DFT results

the surface reaction CH$_3$C(O)CC(CH$_3$)O* + O* ⟶ CH$_3$C(O)CC(CH$_2$)O* + OH* on the Mo(110) slab was studied in harmonic transition-state theory on optB88-vdW//rev-vdW-DF2 (remark: the same calculation in rev-vdW-DF2 missed its lab check on barriers), where its log10 of the forward reaction rate per site in s⁻¹ at unit coverages and 200 °C equals -2.4, its log10 of the forward reaction rate per site in s⁻¹ at unit coverages and 300 °C equals 0.1, its log10 of the forward reaction rate per site in s⁻¹ at unit coverages and 400 °C equals 1.8 and its log10 of the site-normalized backward rate constant in s⁻¹ at unit coverages, 300 °C equals 8.9.
Within harmonic transition-state theory on RPBE//rev-vdW-DF2, the reaction cyclo[CCHCHCHCHCH]* → CHCHCHCHCHC* on Ru/Si-terminated CsCl-type RuSi(110) is found to have a log10 of the forward rate constant in s⁻¹ at 200 °C of -3.0, a log10 of the forward rate constant in s⁻¹ at 300 °C of -0.2, a log10 of the forward rate constant in s⁻¹ at 400 °C of 1.7 and a log₁₀ of the backward rate constant k$_b$ (s⁻¹) at 300 °C of 10.8.
the reaction cyclo[C(C(CH2)2)CH(O)CHC(CH)CHCH]* + O* → cyclo[C(C(CH2)2)CH(O)CHC(C)CHCH]* + OH* on Ru(0001) was studied in harmonic transition-state theory on rev-vdW-DF2 (remark: this method missed its lab check on barriers), where its log10 of the forward reaction rate per site in s⁻¹ at unit coverages and 200 °C equals -0.9, its log10 of the forward reaction rate per site in s⁻¹ at unit coverages and 300 °C equals 1.6, its log10 of the forward reaction rate per site in s⁻¹ at unit coverages and 400 °C equals 3.4 and its log10 of the site-normalized backward rate constant in s⁻¹ at unit coverages, 300 °C equals 5.3.
Within harmonic transition-state theory on r²SCAN+rVV10//rev-vdW-DF2, the reaction Al(CH3)ClF* → Al(CH3)F* + Cl* on Al-terminated γ-TiAl(110) (remark: the same calculation in rev-vdW-DF2 missed its lab check on barriers; the slab's lower magnetic state isn't used) is found to have a log10 of the forward rate constant in s⁻¹ at 200 °C of 9.6, a log10 of the forward rate constant in s⁻¹ at 300 °C of 10.1, a log10 of the forward rate constant in s⁻¹ at 400 °C of 10.5, a log10 of the site-normalized backward rate constant in s⁻¹ at unit coverages, 300 °C of 11.9 and a log10 of the reactive sticking probability at 300 °C of 0.0.
the reaction RhCp(CO)2* → Rh(CO)2* + (Cp)* on Rh(111) precovered with 3.8 NH per nm² (1.57 nm² cell) was studied in harmonic transition-state theory on r²SCAN+rVV10//rev-vdW-DF2 (remark: the same calculation in rev-vdW-DF2 missed its lab check on clean surfaces' barriers; DFT didn't follow the whole path; the slab's lower magnetic state isn't used; may be too fast, as any rise to the separated fragments isn't counted), where its log10 of the forward rate constant in s⁻¹ at 200 °C equals 9.2, its log10 of the forward rate constant in s⁻¹ at 300 °C equals 9.8, its log10 of the forward rate constant in s⁻¹ at 400 °C equals 10.2 and its log10 of the reactive sticking probability at 300 °C, assuming no blocking by the layer equals 0.0.
the reaction Al(C2H5)(acac)* → Al(C2H5)* + acac* on Al-terminated RuAl(100) (acac: acetylacetonate) was studied in harmonic transition-state theory on r²SCAN+rVV10//rev-vdW-DF2 (remark: the same calculation in rev-vdW-DF2 missed its lab check on barriers; only an estimate, as no saddle converged), where its log10 of the forward rate constant in s⁻¹ at 200 °C equals -12.5, its log10 of the forward rate constant in s⁻¹ at 300 °C equals -7.5, its log10 of the forward rate constant in s⁻¹ at 400 °C equals -4.0 and its log10 of the site-normalized backward rate constant in s⁻¹ at unit coverages, 300 °C equals 11.9.
the reaction Ta(HF)(NH)F4* → Ta(NH)F4* + HF* on N-terminated ε-TaN(10-11) was studied in harmonic transition-state theory on optB88-vdW//rev-vdW-DF2 (remark: the same calculation in rev-vdW-DF2 missed its lab check on barriers; a bond is so stretched that an adsorbate may be little more than its pieces; freeing the products takes more than this barrier; no saddle was found on the path; a reactant or product has no intact minimum), where its log10 of the forward rate constant in s⁻¹ at 200 °C equals 12.8, its log10 of the forward rate constant in s⁻¹ at 300 °C equals 13.0 and its log10 of the forward rate constant in s⁻¹ at 400 °C equals 13.1.
the reaction CH3N(CH2)CHCHN(CH2)CH3* → CH3N(CH2)CHCN(CH2)CH3* + H* on Ni-terminated δ-Ni2Si(100) (axes b < a < c) was studied in harmonic transition-state theory on RPBE//rev-vdW-DF2, where its log10 of the forward rate constant in s⁻¹ at 200 °C equals 0.0, its log10 of the forward rate constant in s⁻¹ at 300 °C equals 2.4, its log10 of the forward rate constant in s⁻¹ at 400 °C equals 4.1 and its log10 of the site-normalized backward rate constant in s⁻¹ at unit coverages, 300 °C equals 8.8.